Simulation summary

Task: estimate the MS1 result for ZrVCo (Imma) (remark: doubtful: the cell and its end members may not have kept one structure).
Answer: mixing enthalpy with respect to I4/mcm V₂Co and I4/mcm Zr₂Co -50.84 meV atom⁻¹